DFT results

Compound, Symmetry, System, Method, Remark, Result
Cd3Zn2S5, C2, "S-site P (site 2 of 3), dopant: P, 10%", r2SCAN+D4, doubtful, total spin moment per cell 0.269 Bohr magnetons; maximum atom-resolved spin moment 0.075 Bohr magnetons
MgZnO2, Pna21, "(100) surface, 11.3 Å film", r²SCAN, -, γ_surf 1.31 J m-2
MnCuGa, P6_3/mmc, -, GGA-PBEsol, -, a-axis lattice constant 4.086 Å; cell parameter along the c axis 5.255 Å
HfN (hafnium nitride), P6_3/mmc, "(10-10) surface, 8.1 Å thick", rev-vdW-DF2, -, mean density of states in a window of roughly ±0.2 eV centred on EF 0.350 states/eV per atom
La4Au6CuAgAl8, I-42m, -, HSE, -, formation energy per atom -0.74 eV atom⁻¹
CsNaCdO2, C2/c, -, r²SCAN, -, cell volume per atom 19.0 Å³/atom
AlB2-type magnesium diboride, P6/mmm, "Mg-site Zr, dopant: Zr, 4.17%", HSE, -, mean density of states in a window of roughly ±0.4 eV centred on EF 0.175 states/eV per atom
AgCdAlTe3 (010) surface, Cm, 6.6 Å thick, HISS+SOC, -, calculated minimum vertical band gap 2.053 eV
Zr2NiZn3 (10-10) surface, P6_3/mmc, 13.2 Å thick, BEEF-vdW, doubtful: it includes the strain energy of another functional's geometry, γ_surf 1.55 J m-2
Zn2SeTe, I-42d, "(110) surface, 6.2 Å film", N12-SX, -, electron affinity (EA) 3.10 eV
Ta4Ru3Al, P4/mmm, "(110) surface, 4.2 Å film", HSEsol, doubtful: it includes the strain energy of another functional's geometry, γ_surf 2.49 J m-2
GaAl3As2SbP, Pm, -, r²SCAN, -, S-wave velocity of the polycrystalline material 3.307 km s⁻¹; Debye temperature (elastic) 380.6 K
Pt2Pd, I4/mmm, "neutral vacant Pt site, 27-site supercell", HSE, -, mean density of states in a window of roughly ±0.4 eV centred on EF 1.063 states/eV per atom
Sc5Ru4Pt (101) surface, P4/mmm, 9.4 Å thick, HSE, -, calculated energy band gap 0.00 eV
Sn2GeCl8, P2_1/c, -, rVV10, -, "reciprocal of the direction-averaged inverse hole effective mass 1.384 mₑ; G_VRH 7.50 GPa; E_VRH 20.09 GPa; frequency of the highest optical mode at Γ in the computed cell 272.2 cm⁻¹; energy of mixing ΔE_mix (reference states: Sn3Cl8 and Ge3Cl8, both in space group P21/c) 24.00 meV atom⁻¹; VRH Poisson's ratio 0.339"
Ti2Co2Cu2GaAl, P-4m2, "neutral vacant Ti site (site 2 of 2), 32-atom simulation cell, with respect to the elemental phases", GGA-PBEsol, -, formation energy E_f 1.34 eV
UIrSn, P-62m, -, GGA-PBEsol, -, mean density of states in a window of roughly ±0.2 eV centred on EF 1.817 states/eV per atom; spin polarization near EF 88.25 %; maximum atom-resolved spin moment 1.866 Bohr magnetons
FePd4Pt4, C2/m, -, GGA-PBEsol, -, mean density of states in a window of roughly ±0.4 eV centred on EF 1.206 states/eV per atom; spin polarization near EF -4.69 %; maximum atom-resolved spin moment 3.277 Bohr magnetons
ScRhPtSn, I-4m2, "(100) surface, 6.3 Å film", r2SCAN+D3(BJ), -, mean density of states in a window of roughly ±0.2 eV centred on EF 0.592 states/eV per atom
Mg3Ge2, P4_32_12, -, optB86b-vdW, doubtful: it includes the strain energy of another functional's geometry, formation energy per atom -0.16 eV atom⁻¹
La2Al2Ge, Cmcm, "(100) surface, 4.1 Å film", GGA-PBEsol, "doubtful: the cells may differ in a second way, such as a distortion that only some of them made, so their differences needn't come from the stated change", work function Φ 3.13 eV
MoAl5, C2/c, "Al-site Co (next to 9 Al and 3 Mo), 1/30 substitution", GGA-PBEsol, -, mean density of states in a window of roughly ±0.4 eV centred on EF 0.292 states/eV per atom; spin polarization near EF -18.05 %; total spin moment per cell 1.45 Bohr magnetons; maximum atom-resolved spin moment 0.964 Bohr magnetons
Pt4S2Se3Te3, Cm, "sheet, 1L nanosheet", rVV10, -, cleaving energy 0.61 J m-2
KLi2LaI6, R3, -, GGA-PBEsol, -, compression modulus 14 GPa